Simulation summary

CH3O(ads) on Ir(111) with an initial EtCp coverage of 1.9 per nm² (1.61 nm² cell) was studied in rev-vdW-DF2, where its shortest bond from adsorbate O to surface Ir equals 2.02 Å, its longest C-H bond length within the adsorbate equals 1.12 Å and its C-O bond length within the adsorbate equals 1.40 Å.